[LAK on r2SCAN geometries] amorphous 1:1:2 indium-gallium-zinc oxide, Zn atom (bonded to 4 O at 1.95 to 2.06 Å), quenched sample no. 4, free of defects (remark: such values missed their lab check; a learned potential made the glass): quadrupole coupling C_Q of ⁶⁷Zn = -12.9 MHz
[HSE06 on r2SCAN geometries] amorphous In-Ga-Zn oxide (In:Ga:Zn = 1:1:4), Zn atom (bonded to 5 O; 3.71 Å from the defect) at an O vacancy (charge 0; the missing O was bonded to 2 Ga and 1 Zn; nearest metals Ga at 1.4 Å, Ga at 1.6 Å, Zn at 1.7 Å, Ga at 3.1 Å and Ga at 3.5 Å) (remark: such values missed their lab check; a learned potential made the glass): quadrupole coupling C_Q of ⁶⁷Zn = 14.4 MHz
[DFT-r2SCAN] amorphous form of InGaZnO4, Zn atom (bonded to 4 O; 3.40 Å from the defect) at an O vacancy holding two H (charge +2; as one H on metal and a hydroxyl; the missing O was bonded to 3 In and 1 Zn; nearest metals In at 1.8 Å, Zn at 2.0 Å, In at 2.4 Å, In at 2.6 Å and Ga at 3.5 Å) (remark: such values missed their lab check; a learned potential made the glass; includes a lasting rearrangement of the glass): quadrupole coupling C_Q of ⁶⁷Zn = 19.7 MHz, field-gradient asymmetry η = 0.75
[HSE06 on r2SCAN geometries] amorphous In-Zn oxide (In:Zn = 1:3), Zn atom (bonded to 4 O; 3.16 Å from the defect) at an O vacancy (charge +2; the missing O was bonded to 2 In and 2 Zn; nearest metals In at 2.1 Å, Zn at 2.6 Å, Zn at 2.6 Å, In at 2.7 Å and Zn at 3.2 Å) (remark: such values missed their lab check; a learned potential made the glass; includes a lasting rearrangement of the glass; the sign means little, as η is near 1): quadrupole coupling C_Q of ⁶⁷Zn = 15.9 MHz
[r2SCAN with semicore states] amorphous ternary oxide containing indium and zinc in a mole ratio of 1 to 1, Zn atom (bonded to 4 O at 1.96 to 2.06 Å), quenched sample no. 3, free of defects (remark: such values missed their lab check; a learned potential made the glass): quadrupole coupling C_Q of ⁶⁷Zn = 18.6 MHz
[LAK on r2SCAN geometries] amorphous In-Ga-Zn oxide (In:Ga:Zn = 2:1:1), Zn atom (bonded to 4 O at 1.89 to 2.07 Å), defect-free, quenched sample 2 (remark: such values missed their lab check; a learned potential made the glass): quadrupole coupling C_Q of ⁶⁷Zn = -14.9 MHz
[LAK on r2SCAN geometries] amorphous ternary oxide containing indium and zinc in a mole ratio of 1 to 5, Zn atom (bonded to 4 O; 3.87 Å from the defect) at interstitial H (charge -1; as H on metal; nearest metals Zn at 1.6 Å, Zn at 1.7 Å, Zn at 2.4 Å, Zn at 2.6 Å and Zn at 3.1 Å) (remark: such values missed their lab check; a learned potential made the glass; usually not the lowest form at this charge): quadrupole coupling C_Q of ⁶⁷Zn = 12.4 MHz
[LAK on r2SCAN geometries] amorphous ternary oxide containing gallium and zinc in a mole ratio of 1 to 5, Zn atom (bonded to 4 O; 3.61 Å from the defect) at interstitial H (charge -1; as H on metal; nearest metals Zn at 1.7 Å, Zn at 1.8 Å, Zn at 2.6 Å, Zn at 3.3 Å and Zn at 3.3 Å) (remark: such values missed their lab check; a learned potential made the glass; usually not the lowest form at this charge): quadrupole coupling C_Q of ⁶⁷Zn = 27.5 MHz
[HSE06 on r2SCAN geometries] amorphous 2:2:1 indium-gallium-zinc oxide, Zn atom (bonded to 4 O at 1.89 to 2.06 Å), quenched sample no. 5, free of defects (remark: such values missed their lab check; a learned potential made the glass; the sign means little, as η is near 1): quadrupole coupling C_Q of ⁶⁷Zn = -23.7 MHz
[HSE06 on r2SCAN geometries] amorphous 4:2:3 indium-gallium-zinc oxide, Zn atom (bonded to 5 O; 3.08 Å from the defect) at an O vacancy holding one H (charge +1; as H on metal; the missing O was bonded to 3 In and 1 Zn; nearest metals In at 2.1 Å, In at 2.3 Å, Zn at 2.4 Å, In at 2.7 Å and Zn at 3.1 Å) (remark: such values missed their lab check; a learned potential made the glass; the sign means little, as η is near 1): quadrupole coupling C_Q of ⁶⁷Zn = -12.4 MHz
[HSE06 on r2SCAN geometries] amorphous 1:2:1 indium-gallium-zinc oxide, Zn atom (bonded to 4 O at 1.93 to 2.04 Å), quenched sample no. 1, free of defects (remark: such values missed their lab check; a learned potential made the glass): quadrupole coupling C_Q of ⁶⁷Zn = 33.9 MHz
[HSE06 on r2SCAN geometries] amorphous 10:1:1 indium-gallium-zinc oxide, Zn atom (bonded to 4 O; 3.41 Å from the defect) at an O vacancy (charge +2; the missing O was bonded to 4 In; nearest metals In at 2.1 Å, In at 2.4 Å, In at 2.6 Å, In at 2.6 Å and Zn at 3.4 Å) (remark: such values missed their lab check; a learned potential made the glass; the sign means little, as η is near 1): quadrupole coupling C_Q of ⁶⁷Zn = -26.2 MHz
[DFT-r2SCAN] amorphous 2:1:2 indium-gallium-zinc oxide, Zn atom (bonded to 4 O; 3.77 Å from the defect) at an O vacancy (charge 0; the missing O was bonded to 3 In and 1 Ga; nearest metals Ga at 1.6 Å, In at 1.9 Å, In at 2.4 Å, In at 2.4 Å and Ga at 3.5 Å) (remark: such values missed their lab check; a learned potential made the glass): quadrupole coupling C_Q of ⁶⁷Zn = 18.4 MHz, field-gradient asymmetry η = 0.47
[HSE06 on r2SCAN geometries] amorphous ternary oxide containing indium and zinc in a mole ratio of 2 to 1, Zn atom (neighbours O at 2.03, 2.04, 2.08 and 2.20 Å; H at 1.74 Å; nearest metal Zn at 2.87 Å; 1.74 Å from the defect) at an O vacancy holding one H (charge +1; as H on metal; the missing O was bonded to 2 In and 2 Zn; nearest metals In at 2.1 Å, Zn at 2.2 Å, Zn at 2.6 Å, In at 2.6 Å and Zn at 3.3 Å) (remark: such values missed their lab check; a learned potential made the glass): quadrupole coupling C_Q of ⁶⁷Zn = -16.1 MHz, field-gradient asymmetry η = 0.48
[r2SCAN with semicore states] amorphous 5:1:6 indium-gallium-zinc oxide, Zn atom (bonded to 4 O at 1.91 to 2.10 Å), quenched sample no. 1, free of defects (remark: such values missed their lab check; a learned potential made the glass): quadrupole coupling C_Q of ⁶⁷Zn = 22.9 MHz
[DFT-r2SCAN] amorphous In-Ga-Zn oxide (In:Ga:Zn = 1:3:6), Zn atom (neighbours O at 1.86, 1.87 and 1.92 Å; nearest metal Zn at 2.96 Å; 2.77 Å from the defect) at interstitial H (charge +1; as a hydroxyl; nearest metals Zn at 2.4 Å, Ga at 2.5 Å, Zn at 2.6 Å, Zn at 2.8 Å and Zn at 2.9 Å) (remark: such values missed their lab check; a learned potential made the glass): quadrupole coupling C_Q of ⁶⁷Zn = 53.0 MHz, field-gradient asymmetry η = 0.28